Calculated properties

Q: What does rev-vdW-DF2 give for the band of the O-H stretch of hydrogen-bonded OH bonded to Si and Zr (one mode per cell) at the reacting site after the step O-SiMe3* + ZrCl4 → O-ZrCl3* + SiMe3Cl (earlier: SiMe3(NMe2) binds at O-H and loses NMe2 as HNMe2) on α-cristobalite SiO2(101) with 4.9 single silanols per nm² (1.6 nm² cell) (remark: not checked against measurements; the product may have lower forms)?
A: The I_IR per cell (E ⊥ surface) is 0.1 km/mol.

Task: estimate the DFT (PBEsol) result for the band of the antisymmetric deformation of CH3 bonded to Si (2 modes per cell) at the reacting site before the step SiH2CH3* → SiH* + CH4(g) (at two bonded surface atoms (Si-SiH2CH3 and Si-H)) on (110)-oriented silicon with hydrogen surface termination outside the reaction site (1.3 nm² cell) (remark: not checked against measurements).
Answer: I_IR per cell (E ⊥ surface) 1.1 km/mol